Computed values

* β-phase Si$_3$N$_4$(0001) at coverages of 6.0 NH$_2$ nm⁻² and 6.0 NH nm⁻², reaction N-H* + B(NMe2)3 → N-B(NMe2)2* + HNMe2 (first ligand exchange), 1.50 nm² surface cell: r2SCAN+rVV10 newly formed B–N bond distance in the final state 1.44 angstrom
* aqueous [Zn(C3H4N2)2(OH)(H2O)]⁺, tetrahedral, singlet, ligand bound by 2 ring N, protonated at ring N ×2; ligand, in any protonation state: imidazole: B3LYP-D4/C-PCM with 12 explicit outer waters mean length of the bonds between Zn and the ligand's endocyclic N 2.007 angstrom, ⟨r(Zn–O$_{OH}$)⟩ 1.947 angstrom, mean Zn–O(H2O) bond length 2.040 angstrom, number of hydrogen bonds donated to outer-sphere water molecules 4, hydrogen-bond number N$_{HB}$ (donor: outer waters, acceptor: solute) 2
* Sn5 cluster on freestanding monolayer MoS$_2$ with one in 16 top S atoms missing, before reaction with the surface: r2SCAN+rVV10 (remark: this method missed its lab check; the flat form isn't level) flat-lying to heaped or upright conversion energy -0.72 eV
* monoclinic ZrO2 (P21/c), Ti on Zr's site next to Y on Zr's site, charge 0, spin 1/2, about C1 symmetry, nucleus: O with 3 Zr at 2.18 to 2.22 Å and 1 O at 2.33 Å, with the most spin: HSE06 (remark: a lower, rearranged state exists) smallest-magnitude principal value of the ¹⁷O hyperfine tensor 59.7 MHz, ¹⁷O principal hyperfine coupling constant (middle by magnitude) 60.3 MHz, largest-magnitude principal value of the ¹⁷O hyperfine tensor -276 MHz, core-polarisation term of the isotropic ¹⁷O HFCC 96.5 MHz
* cubic BAs (F-43m), As on B's site next to Be on B's site, in its lowest form at each charge: HSE06 (remark: not checked against measurements) (-/0) acceptor level above the valence band 1.63 eV, pressure coefficient of the (0/-1) charge transition level with respect to the valence band edge 2 meV/GPa, d(E$_C$ − E$_T$)/dp, 0/-1 level -9 meV/GPa
* amorphous Ga-Zn oxide (Ga:Zn = 1:1), O atom (neighbours Ga at 1.80 Å (which has 4 O), Zn at 1.95 Å (4 O), Zn at 1.98 Å (4 O); 3.4 Å from the defect) at an O vacancy (charge 0; the missing O was bonded to 2 Ga and 1 Zn; nearest metals Ga at 1.5 Å, Ga at 1.7 Å, Zn at 2.5 Å, Ga at 3.5 Å and Ga at 3.8 Å): LAK ΔSCF on r2SCAN geometries (remark: not checked against measurements; a learned potential made the glass) ΔE$_B$(O 1s) with respect to the pristine-film O average -0.04 eV
* β-gallium oxide (#12), magnesium-magnesium pair (MgGa–MgGa), charge 0, spin 1, on the Ga site with 4 O at a mean 1.84 Å and the Ga site with 6 O at a mean 2.00 Å, about C1 symmetry, nucleus: Mg with 4 O at 1.87 to 1.99 Å, part of the defect, 1.97 Å from the atom with the most spin: r2SCAN on HSE06 geometries (remark: the isotropic part lacks core polarization) isotropic hyperfine constant a(²⁵Mg) 2.84 MHz, anisotropic ²⁵Mg hyperfine coupling constant b (A∥ = a + 2b) 0.10 MHz
* removal of H$_2$O from gaseous GeF$_4$(OH$_2$) to leave GeF$_4$: CCSD(T)//ωB97X-D3(BJ) (remark: not checked against measurements) D_0 0.25 eV
* monoclinic hafnium oxide, lanthanum-lutetium pair (LaHf–LuHf), charge -1, spin 1/2, about C1 symmetry, nucleus: La with 7 O at 2.24 to 2.45 Å, part of the defect, 2.3 Å from the atom with the most spin: r2SCAN on HSE06 geometries (remark: this charge is never the stable one; the isotropic part lacks core polarization) ¹³⁹La isotropic hyperfine coupling constant 187 MHz, lanthanum-139 axial hyperfine parameter b (with A∥ = a + 2b) 55.3 MHz
* a Ge dangling bond (backed by two Ge and one O) near the interface of HfO2 on Ge(001), 0.4 Å into the Ge from interface 2, the lower (001) face of Ge against HfO2, total charge 0, reaction: Ge-H → bare Ge + H in a nearby bond: RPBE (remark: one path at one site in one model; not checked against measurements) ΔE‡ (forward) 1.32 eV, backward barrier 0.39 eV, ΔE = E$_{final}$ − E$_{initial}$ 0.92 eV
* cubic Y2O3 (Ia-3), Cu on Y's site, charge 0, spin 1, on the Y site with 6 O at a mean 2.28 Å, about S6 symmetry: PBEsol on HSE06 geometries combined contribution of all copper atoms to the net spin magnetisation 0.85 electrons, combined contribution of all oxygen atoms to the net spin magnetisation 1.12 electrons, combined contribution of all yttrium atoms to the net spin magnetisation 0.03 electrons
* amorphous Ga-Zn oxide (Ga:Zn = 1:5), O atom (bonded to 4 Zn; 2.91 Å from the defect) at interstitial H (charge +1; as a hydroxyl; nearest metals Zn at 2.5 Å, Zn at 2.6 Å, Zn at 2.6 Å, Zn at 2.7 Å and Zn at 2.7 Å): r2SCAN (remark: such values missed their lab check; a learned potential made the glass; includes a lasting rearrangement of the glass) ¹⁷O C_Q -2.56 MHz, electric-field-gradient (EFG) asymmetry η 0.41
* polar o-phase (Pca21) HfO$_2$ (111) film with 6 layers of metal ions and vacuum on both sides, polar c axis, 1×2 cell, 2 OH⁻ on the P+ face and 2 H⁺ on the P− face, 2 Y_Hf + 1 V_O per 90 Å² cell, Y in the outermost cation layer of the P+ face: r2SCAN+rVV10 (remark: not checked against measurements; sensitive to the arrangement of H; the k-mesh can miss a band edge) ionization energy at the positive polar face 6.66 eV, ionization potential of the negatively polarized surface 6.30 eV, χ (P⁺ surface) 1.92 eV, electron affinity χ of the negatively poled surface 1.56 eV, calculated energy band gap (counting any surface states) 4.74 eV
* reconstructed amorphous Al$_2$O$_3$ with F, one impact of a neutral 35 eV Ar atom, impinging along the normal, 0.1 Å off the middle of the widest gap between top atoms, lateral distances 0.39 Å to Al sitting 1.4 Å below the top and 1.55 Å to O sitting 0.9 Å below the top, 0 K slab, depths referenced to the host's top atom (positive below, negative above): r2SCAN molecular dynamics (remark: one trajectory, not a mean; a learned potential made the glass) shortest projectile–atom distance in the 1 fs snapshot 3.70 angstrom, shortest projectile–atom distance in the 6 fs snapshot 3.13 angstrom, shortest projectile–atom distance in the 11 fs snapshot 2.57 angstrom, shortest projectile–atom distance in the 16 fs snapshot 1.94 angstrom, shortest projectile–atom distance in the 22.4 fs snapshot 1.44 angstrom, shortest projectile–atom distance in the 43.4 fs snapshot 2.41 angstrom
* O vacancy with added 2 H near the interface of Al$_2$O$_3$ on 4H-SiC(0001), a-Al$_2$O$_3$, 0.8 Å from interface 1 with the Si-terminated (0001) face of 4H-SiC: HISS (remark: one site in one model; one charge is only metastable; the passivant doesn't stay bonded at the defect; the same calculation in HSE06 missed its lab check) defect level (+3/+2) above E$_V$ of 4H-SiC -0.60 eV
* palladium monosilicide (#62), free-standing [010] nanowire (d = 0.57 nm), 6-atom Pd$_3$Si$_3$ repeat unit: PBEsol + non-self-consistent spin-orbit coupling on rescaled r2SCAN geometries N(E$_F$) 0.484 states/(eV atom)
* gallium arsenide (#216), As_Ga antisite at the As core of the Lomer edge dislocation, Burgers vector 1/2⟨110⟩, line along ⟨110⟩, glide plane (001), core structure: 5/7 ring, one defect per 16.0 Å of line: r2SCAN (remark: this method missed its lab check in Si; the clean dislocation would itself be charged; the crystal between the cell's cores is strongly sheared) binding energy to the dislocation, positive if they attract, Fermi level 47% of the way up the gap, charge 0 at the core and +1 in the bulk 0.90 eV
* bare rutile TiO2(110), surface Ti atom (bonded to 5 O, and to O of the adsorbate; 1.3 Å below the adsorbate-free surface's top heavy atom) beside reacted MoO2Cl2 (split into ClMoO2 (on O and Ti) and Cl (on Ti)), coverage 0.87 per nm²: r2SCAN ΔSCF on r2SCAN+rVV10 geometries (remark: its lab check passed, but had no case like this; its calibration, in a metal, may not carry over; other products may be lower; less sure for a transition metal in a compound) Ti 2p3/2 binding energy (referenced to the vacuum level of the adsorbate-free surface, calibrated to one measured line) 464.08 eV
* a bilayer of GaSe-type In2SeTe (Se-In-In-Te from the bottom) in AbbA BccB stacking, sites lettered from the bottom, anions in capitals: optB86b-vdW (remark: not checked against measurements; sensitive to the choice of valence shells) vertical distance between the nearest atomic planes of adjacent layers 3.085 angstrom
* iridium incorporated at one Al lattice site 2.8 Å beneath the RuAl(100) surface (Al-terminated): rev-vdW-DF2 (remark: this method missed its lab check on pure metals) Ir-for-Al substitution energy vs. solid iridium and aluminum 2.10 eV, seg. energy (ref. like site at depth 5.8 Å, negative favors this site) -0.08 eV
* interstitial O in amorphous In-Ga-Zn oxide (In:Ga:Zn = 1:4:1), at a site where it rests at charge 0 as a peroxide ion, with O bonded to Ga at 1.92 Å, Ga at 1.95 Å, and O bonded to Ga at 2.03 Å, Zn at 2.06 Å: r2SCAN (remark: a learned potential made the glass; not checked against measurements, and a related check on crystals missed; a single hole may be bound too weakly; one site in one model; includes a lasting rearrangement of the glass) defect correlation energy U_eff -0.52 eV
* 4H-SiC (P63mc), Mo on Si's site, 4H polytype, charge 0, spin 1, on the quasi-cubic site of Si, about C3v symmetry, nucleus: Si with 4 C at 1.87 to 1.90 Å, 3.04 Å from the atom with the most spin, mean of 3 alike: HSE06 (remark: the isotropic part lacks core polarization) smallest-magnitude principal value of the ²⁹Si hyperfine tensor -26.2 MHz, intermediate-magnitude principal value of the ²⁹Si hyperfine tensor -26.7 MHz, ²⁹Si HF tensor principal value A$_{ii}$ (largest in magnitude) -31.0 MHz
* amorphous InGaZnO_x (In/Ga/Zn molar ratio 2/1/3), In atom (with a share of the trapped electrons; neighbours O at 2.14, 2.21, 2.33 and 2.36 Å; nearest metal Ga at 2.86 Å; 1.87 Å from the defect) at an O vacancy holding one H (charge -1; as H on metal; the missing O was bonded to 2 In and 1 Ga; nearest metals In at 1.9 Å, Ga at 1.9 Å, In at 2.4 Å, Zn at 2.6 Å and Zn at 3.3 Å): HSE06 on r2SCAN geometries (remark: such values missed their lab check, which had only other elements; a learned potential made the glass; it may ionize in a larger cell; metals trap two of the electrons, and in HSE06 such forms are almost never as stable as charge +1; the sign means little, as η is near 1) nuclear quadrupole interaction constant C_Q(¹¹⁵In) -263 MHz, electric-field-gradient (EFG) asymmetry η 0.91
* Al$_2$SiO$_5$ glass, reaction Si-O + H2 → Si-H + H-O of one molecule with one Si-O bond, at one 1.61 Å bond selected for low product energy, attacked Si coordinated by 4 O, leaving O by 1 Si and 1 Al, Si–O–Al angle 113°: PBE0-D3(BJ) on r2SCAN+rVV10 geometries (remark: the same calculation in r2SCAN+rVV10 missed its lab check on reaction energies; a learned potential made the glass; other bonds change too; the search is unsure in glasses with a metal) ΔE$_{rxn}$ (vs. free molecule + empty glass, negative = favourable) 0.31 eV